* Heusler Co2TiSn (No. 225), start: r²SCAN: G0W0@r2SCAN G0W0 quasiparticle weight at the Fermi level (r2SCAN starting point) 0.64, G0W0 band narrowing at the Fermi level (r2SCAN starting point) 14 %, G0W0 occupied bandwidth (r2SCAN starting point) 7.05 eV
* ScNi2Ge3 (I4/mmm), start: r²SCAN: G0W0@r2SCAN G0W0 quasiparticle weight at the Fermi level (r2SCAN starting point) 0.67, G0W0 band narrowing at the Fermi level (r2SCAN starting point) 3 %, G0W0 occupied bandwidth (r2SCAN starting point) 14.03 eV
* Pb4Sb3 (R-3m), start: r²SCAN: G0W0@r2SCAN G0W0 quasiparticle weight at the Fermi level (r2SCAN starting point) 0.74, G0W0 band narrowing at the Fermi level (r2SCAN starting point) 0.00 %, G0W0 occupied bandwidth (r2SCAN starting point) 11.68 eV